DFT results

## gaseous LaCl2I, name: dichloroiodolanthanum
ωB97M-V//ωB97X-D3(BJ) results
contribution of lanthanum 5d atomic orbitals to the molecular orbital holding the excess electron in the relaxed anion: 56 %
contribution of lanthanum 6s atomic orbitals to the molecular orbital holding the excess electron in the relaxed anion: 39 %
residual weight of the relaxed anion's extra-electron orbital after projecting out the occupied free-atom shells: 5 %
√⟨r²⟩ of the excess-electron orbital at the anion's equilibrium structure: 2.3 Å